DFT results

[HSE] monoclinic Mg2PbSnTe4 (magnesium lead tin telluride) (P2/m): computed smallest direct gap = 0.298 eV